DFT results

Interstitial Pt in alpha-quartz SiO2 in P3221 (net spin 1 μB at charge -1 and 0 μB at charge -2, in a metastable form at charge -1) was studied in HISS (remark: one charge is never the lowest (negative U)), where its generalized coordinate change ΔQ, charge states -1/-2 equals 5.17 amu^½ Å and its maximum atomic displacement between charge states -1 and -2 equals 0.44 Å.

Scandium at an interstitial site (Sc_i) in silicon (total spin moment of 0 μB in the +3 charge state and 1 μB in the +2 charge state) was studied in HISS, where its generalized coordinate change ΔQ, charge states +3/+2 equals 0.74 amu^½ Å and its maximum atomic displacement between charge states +3 and +2 equals 0.05 Å.

Boron at an interstitial site (B_i) in monoclinic hafnium dioxide (M_tot = 0 μ_B at q = +3, M_tot = 1 μ_B at q = +2, metastable state at q = +3) was studied in DFT-r2SCAN (remark: one charge is never the lowest (negative U)), where its generalized coordinate change ΔQ, charge states +3/+2 equals 3.20 amu^½ Å and its maximum atomic displacement between charge states +3 and +2 equals 0.44 Å.

A pair made of a phosphorus-on-silicon substitution and hydrogen at an interstitial site (P_Si–H_i) in beta-silicon nitride (total spin moment of 1 μB in the +1 charge state and 0 μB in the 0 charge state) was studied in DD-r2SCAN (remark: it has rearranged away from the named sites; one charge is never the lowest (negative U)), where its generalized coordinate change ΔQ, charge states +1/0 equals 1.93 amu^½ Å and its maximum atomic displacement between charge states +1 and 0 equals 0.56 Å.

Within DFT-HSE06, a gold-on-gallium substitution (Au_Ga) in gallium(III) nitride (total spin moment of 2 μB in the 0 charge state and 1 μB in the -1 charge state) is found to have a generalized coordinate change ΔQ, charge states 0/-1 of 2.52 amu^½ Å and a maximum atomic displacement between charge states 0 and -1 of 0.15 Å.

Rhodium at an interstitial site (Rh_i) in 4H-silicon carbide in P6_3mc, #186 (M_tot = 2 μ_B at q = +1, M_tot = 1 μ_B at q = 0, metastable state at q = +1) was studied in DFT-r2SCAN, where its generalized coordinate change ΔQ, charge states +1/0 equals 4.16 amu^½ Å and its maximum atomic displacement between charge states +1 and 0 equals 0.59 Å.

Within DFT-HSE06, an O vacancy near the interface of SiO2 on the (0001) and (000-1) faces of 4H-SiC (0.7 Å into the amorphous SiO2 from interface 2, the C face, (000-1), of 4H-SiC against SiO2, at a site bonded to 1 C + 1 Si) (remark: one site in one model; one charge is only metastable; the defect moves or rebonds away from this site; this method missed its lab check; includes rebonding) is found to have an offset ΔQ of the potential energy minima in the configuration coordinate diagram, 0/-2 of 7.6 amu^½ Å.

Within DFT-r2SCAN, a cadmium-on-aluminum substitution (Cd_Al) in α-aluminium oxide (total spin moment of 2 μB in the +1 charge state and 1 μB in the 0 charge state) is found to have a generalized coordinate change ΔQ, charge states +1/0 of 1.15 amu^½ Å and a maximum atomic displacement between charge states +1 and 0 of 0.08 Å.

A vacancy of In next to a vacancy of O in InGaZnO4 in P2/m (with its cations ordered, on the In site with 6 O neighbours at a mean 2.19 Å and the O site with 3 In + 1 Zn neighbours at a mean 2.12 Å, net spin 2 μB at charge +1 and 1 μB at charge 0) was studied in HISS (remark: one charge is never the lowest (negative U)), where its generalized coordinate change ΔQ, charge states +1/0 equals 3.69 amu^½ Å and its maximum atomic displacement between charge states +1 and 0 equals 0.22 Å.

interstitial hydrogen near the interface between amorphous SiO2 and the underlying amorphous InGaZnO4 (0.3 Å inside a-SiO2 from interface 2, coordinated by 1 O (q = +1) or by 1 In and 1 Zn (q = -1)) was studied in DFT-HSE06 (remark: one site in one model; one charge is only metastable; its depth differs with its charge; this method missed its lab check; includes rebonding), where its offset ΔQ of the potential energy minima in the configuration coordinate diagram, +1/-1 equals 12.7 amu^½ Å.

Within DD-r2SCAN, an oxygen vacancy defect (Vac_O) in monoclinic HZO in Pc, #7 (at an O site coordinated by 2 Hf and 2 Zr (mean distance 2.19 Å), magnetic moment 0 μB in charge state 0 and 1 μB in charge state -1, metastable configuration in charge state 0) is found to have a generalized coordinate change ΔQ, charge states 0/-1 of 2.22 amu^½ Å and a maximum atomic displacement between charge states 0 and -1 of 0.13 Å.

interstitial hydrogen near the interface between amorphous Al2O3 and the underlying amorphous In3GaZn2O8 (0.5 Å inside a-In3GaZn2O8 from interface 1, coordinated by 1 O (q = +1) or by 1 In and 1 Zn (q = -1)) was studied in DFT-HSE06 (remark: one site in one model; one charge is only metastable; its depth differs with its charge; this method missed its lab check; includes rebonding), where its offset ΔQ of the potential energy minima in the configuration coordinate diagram, +1/0 equals 8.7 amu^½ Å.